Calculations on KCuSnTe₂ in #62 with r²SCAN+rVV10 yield a density ρ of 5.00 g/cm³, a formation energy with respect to competing phases of 83 meV atom⁻¹ and a cohesive energy (E_coh) of 3.16 eV atom⁻¹. Calculations on the (010) face of ZnSiP₂ in #33 with r2SCAN yield a surface energy γ of 0.85 J/m2. With r2SCAN, we obtain for YTcSi₂ in #63 (remark: the magnetic order is undecided) a total magnetic moment per atom of 0.09 μB per atom. With r2SCAN, we obtain for MnAl₃₀HfO₄₈ in #1 a mean atomic volume of 8.5 Å³ per atom. Calculations on the (109) face of Rh₄PdCu₄Zn₇Ge₂ in #123 with r2SCAN yield a ΔE_ads of undissociated H₂ at the r²SCAN level of -0.29 eV. Calculations on substitutional As on the Se site in Zn₂Al₂Se₅ in #36 with r²SCAN, against HSE06's band edges yield a deepest defect level measured from the nearest band edge of 0.59 eV, an acceptor level above the VBM of 0.59 eV, a classical carrier capture barrier ΔEb of 1.99 eV and an acceptor-related photoluminescence band maximum ħω_max of 1.76 eV. With r2SCAN, we obtain for Sc₄InN₃ in #194 a shear modulus μ of 105 GPa and a modulus of elasticity of 252 GPa. With PBEsol, we obtain for YBO₃ in #167 a computed minimum direct energy gap of 5.17 eV.